- tetragonal In$_{6}$Ir$_{4}$Ba (I-42m): r2SCAN meta-GGA formation energy -0.31 eV per atom
- rhombohedral Pt$_{6}$RhLa$_{2}$B (R-3m): r2SCAN meta-GGA colour CIELAB (L*) 80, colour CIELAB (a*) -1, colour CIELAB (b*) 7, colour CIELAB (C*) 7
- Sc2As (P-62m): r2SCAN meta-GGA absorption of a small sphere in water (400 to 700 nm) 17 μm²/μm³, absorption of a small sphere in water (700 to 1350 nm) 5.6 μm²/μm³
- orthorhombic NbCu$_{2}$TlS$_{4}$ (Ama2): r2SCAN meta-GGA calculated band gap 1.77 eV
- orthorhombic In$_{9}$Ag$_{2}$Sr$_{3}$ (Immm): r2SCAN meta-GGA interband ε2 (3 eV) 14, interband ε2 (5 eV) 3.7
- orthorhombic Co$_{7}$Fe (Immm): r2SCAN meta-GGA plasma frequency 7.53 eV, rms Fermi velocity 5.42 ×10⁵ m/s, resistivity times mean free path 6.06 ×10⁻¹⁶ Ω m², lowest plasma frequency 7.05 eV, highest plasma frequency 7.79 eV, resistivity times mean free path along best axis 5.26 ×10⁻¹⁶ Ω m²
- orthorhombic CuLaCaSi$_{3}$ (Fmmm): r2SCAN meta-GGA elastic constant (C44) 52.9 GPa, elastic constant (C55) 68.9 GPa, elastic constant (C66) 52.1 GPa
- orthorhombic LiCs$_{3}$P$_{2}$O$_{7}$ (C222$_{1}$): r2SCAN meta-GGA volume 18.0 Å³ per atom
- monoclinic CrK$_{3}$Rb$_{3}$Cl$_{8}$ (C2/m): r2SCAN+U+rVV10 volume 33.0 Å³ per atom
- sodium hexafluorocobaltate(III) (P2₁/c, #14): r2SCAN+U electron density of states mass 23 m_e, effective density of conduction states at 300 K 2.8e+21 per cm³, distance to the next conduction band of its spin 0.00 eV, hole mass 34 m_e, hole density of states mass 16 m_e, effective density of valence states at 300 K 1.6e+21 per cm³
- orthorhombic Fe$_{2}$YSiC (Cmcm): r2SCAN meta-GGA mean Bader basin volume (Y) 13.4 Å³, mean Bader basin volume (Fe) 12.3 Å³, mean Bader basin volume (Si) 16.5 Å³, mean Bader basin volume (C) 13.3 Å³
- K2NpBr4Cl2 (C2/m): r2SCAN+rVV10 volume 32.5 Å³ per atom
- monoclinic Y$_{2}$CeLi$_{3}$S$_{6}$ (C2/m): r2SCAN meta-GGA electron density of states mass 0.88 m_e, effective density of conduction states at 300 K 2.1e+19 per cm³, distance to the next conduction band of its spin 0.28 eV, distance to the conduction bottom of the other spin 0.07 eV, hole density of states mass 23 m_e, effective density of valence states at 300 K 2.7e+21 per cm³
- orthorhombic MnFe$_{3}$P$_{4}$O$_{16}$ (Pmn2$_{1}$): r2SCAN+U shifted to the HSE06 gap refractive index at 589 nm (along a) 1.88, refractive index at 589 nm (along b) 1.88, refractive index at 589 nm (along c) 1.95
- tetragonal ZnAu$_{6}$Sr (P4/mmm): r2SCAN meta-GGA mean Bader basin volume (Sr) 18.2 Å³, mean Bader basin volume (Au) 22.8 Å³, mean Bader basin volume (Zn) 11.1 Å³
- orthorhombic Am$_{2}$CeP$_{3}$ (Immm): r2SCAN+rVV10 sizes of spin moments (with spin-orbit coupling, Ce) 0.41 μB, sizes of spin moments (with spin-orbit coupling, Am) 5.79 μB, sizes of spin moments (with spin-orbit coupling, P) 0.14 μB, net spin moment (with spin-orbit coupling) 12.61 μB per formula unit